Task: estimate the DFT (r2SCAN) result for TiCrB₄ (Immm).
Answer: plasma frequency 3.97 eV, rms Fermi velocity ⟨v_F²⟩^(1/2) 5.19 ×10⁵ m/s, ρλ 17.5 ×10⁻¹⁶ Ω m², lowest Drude plasma frequency 3.71 eV, maximum plasma energy ħω_p 4.17 eV and figure of merit ρλ along the optimal transport axis 15.5 ×10⁻¹⁶ Ω m²

Q: What does DFT (r2SCAN) give for V₄Cr₃Ru₂ (P3̄m1)?
A: The plasma frequency is 2.90 eV, the rms Fermi velocity ⟨v_F²⟩^(1/2) is 3.65 ×10⁵ m/s, the ρλ is 23.9 ×10⁻¹⁶ Ω m², the lowest Drude plasma frequency is 2.48 eV, the maximum plasma energy ħω_p is 3.09 eV and the figure of merit ρλ along the optimal transport axis is 21.1 ×10⁻¹⁶ Ω m².

Task: estimate the DFT (r2SCAN) result for Au₈Zn₃Al₂ (Cmmm).
Answer: plasma frequency 6.63 eV, rms Fermi velocity ⟨v_F²⟩^(1/2) 10.1 ×10⁵ m/s, ρλ 11.9 ×10⁻¹⁶ Ω m², lowest Drude plasma frequency 6.08 eV, maximum plasma energy ħω_p 7.40 eV and figure of merit ρλ along the optimal transport axis 10.3 ×10⁻¹⁶ Ω m²

Task: estimate the DFT (r2SCAN) result for CaY₂Mg (P4mm).
Answer: plasma frequency 2.40 eV, rms Fermi velocity ⟨v_F²⟩^(1/2) 2.94 ×10⁵ m/s, ρλ 27.1 ×10⁻¹⁶ Ω m², lowest Drude plasma frequency 2.13 eV, maximum plasma energy ħω_p 2.53 eV and figure of merit ρλ along the optimal transport axis 25.9 ×10⁻¹⁶ Ω m²

Q: What does DFT (r2SCAN) give for Zr₄RhCu (Cmmm)?
A: The plasma frequency is 3.54 eV, the rms Fermi velocity ⟨v_F²⟩^(1/2) is 4.37 ×10⁵ m/s, the ρλ is 18.7 ×10⁻¹⁶ Ω m², the lowest Drude plasma frequency is 3.27 eV, the maximum plasma energy ħω_p is 3.74 eV and the figure of merit ρλ along the optimal transport axis is 16.4 ×10⁻¹⁶ Ω m².

Task: estimate the DFT (r2SCAN) result for Mg₃NiIn₃Ge₂ (P6̄2m).
Answer: plasma frequency 4.15 eV, rms Fermi velocity ⟨v_F²⟩^(1/2) 8.38 ×10⁵ m/s, ρλ 26.7 ×10⁻¹⁶ Ω m², lowest Drude plasma frequency 3.13 eV, maximum plasma energy ħω_p 5.66 eV and figure of merit ρλ along the optimal transport axis 15.8 ×10⁻¹⁶ Ω m²

Q: What does DFT (r2SCAN) give for Ti4CuC2 (Cmcm)?
A: The plasma frequency is 2.75 eV, the rms Fermi velocity ⟨v_F²⟩^(1/2) is 2.64 ×10⁵ m/s, the ρλ is 18.5 ×10⁻¹⁶ Ω m², the lowest Drude plasma frequency is 1.90 eV, the maximum plasma energy ħω_p is 3.82 eV and the figure of merit ρλ along the optimal transport axis is 9.96 ×10⁻¹⁶ Ω m².

Task: estimate the DFT (r2SCAN) result for RhPdCu₃ (Cm).
Answer: plasma frequency 4.16 eV, rms Fermi velocity ⟨v_F²⟩^(1/2) 3.59 ×10⁵ m/s, ρλ 11.7 ×10⁻¹⁶ Ω m², lowest Drude plasma frequency 3.23 eV, maximum plasma energy ħω_p 5.08 eV and figure of merit ρλ along the optimal transport axis 7.77 ×10⁻¹⁶ Ω m²

Task: estimate the DFT (r2SCAN) result for Ti₈Rh₇Al₁₅ (Imm2).
Answer: plasma frequency 1.41 eV, rms Fermi velocity ⟨v_F²⟩^(1/2) 1.40 ×10⁵ m/s, ρλ 38.4 ×10⁻¹⁶ Ω m², lowest Drude plasma frequency 1.34 eV, maximum plasma energy ħω_p 1.52 eV and figure of merit ρλ along the optimal transport axis 33.2 ×10⁻¹⁶ Ω m²

Q: What does DFT (r2SCAN) give for Y3Al5 (Cmcm)?
A: The plasma frequency is 3.29 eV, the rms Fermi velocity ⟨v_F²⟩^(1/2) is 4.26 ×10⁵ m/s, the ρλ is 20.2 ×10⁻¹⁶ Ω m², the lowest Drude plasma frequency is 2.66 eV, the maximum plasma energy ħω_p is 3.82 eV and the figure of merit ρλ along the optimal transport axis is 15.7 ×10⁻¹⁶ Ω m².

Q: What does DFT (r2SCAN) give for Cu2Au4Ge (Cmmm)?
A: The plasma frequency is 5.76 eV, the rms Fermi velocity ⟨v_F²⟩^(1/2) is 8.14 ×10⁵ m/s, the ρλ is 12.7 ×10⁻¹⁶ Ω m², the lowest Drude plasma frequency is 4.70 eV, the maximum plasma energy ħω_p is 6.31 eV and the figure of merit ρλ along the optimal transport axis is 10.2 ×10⁻¹⁶ Ω m².

Task: estimate the DFT (r2SCAN) result for HfTi₃C₂ (P3̄m1).
Answer: plasma frequency 2.94 eV, rms Fermi velocity ⟨v_F²⟩^(1/2) 2.77 ×10⁵ m/s, ρλ 16.8 ×10⁻¹⁶ Ω m², lowest Drude plasma frequency 2.29 eV, maximum plasma energy ħω_p 3.22 eV and figure of merit ρλ along the optimal transport axis 14.0 ×10⁻¹⁶ Ω m²

Task: estimate the DFT (r2SCAN) result for Ca₂Zn (I4/mcm).
Answer: plasma frequency 4.48 eV, rms Fermi velocity ⟨v_F²⟩^(1/2) 5.56 ×10⁵ m/s, ρλ 14.7 ×10⁻¹⁶ Ω m², lowest Drude plasma frequency 4.32 eV, maximum plasma energy ħω_p 4.80 eV and figure of merit ρλ along the optimal transport axis 14.1 ×10⁻¹⁶ Ω m²

Task: estimate the DFT (r2SCAN) result for Ca₂AgNiN₂ (Pmmm).
Answer: plasma frequency 3.24 eV, rms Fermi velocity ⟨v_F²⟩^(1/2) 5.55 ×10⁵ m/s, ρλ 25.9 ×10⁻¹⁶ Ω m², lowest Drude plasma frequency 0.75 eV, maximum plasma energy ħω_p 5.48 eV and figure of merit ρλ along the optimal transport axis 9.08 ×10⁻¹⁶ Ω m²

Task: estimate the DFT (r2SCAN) result for Sc₄AuZn₃ (P4/mmm).
Answer: plasma frequency 4.05 eV, rms Fermi velocity ⟨v_F²⟩^(1/2) 4.14 ×10⁵ m/s, ρλ 13.3 ×10⁻¹⁶ Ω m², lowest Drude plasma frequency 3.47 eV, maximum plasma energy ħω_p 4.31 eV and figure of merit ρλ along the optimal transport axis 11.9 ×10⁻¹⁶ Ω m²

Task: estimate the DFT (r2SCAN) result for V2FeRh3 (Cmmm).
Answer: plasma frequency 4.86 eV, rms Fermi velocity ⟨v_F²⟩^(1/2) 4.50 ×10⁵ m/s, ρλ 10.0 ×10⁻¹⁶ Ω m², lowest Drude plasma frequency 4.40 eV, maximum plasma energy ħω_p 5.43 eV and figure of merit ρλ along the optimal transport axis 8.14 ×10⁻¹⁶ Ω m²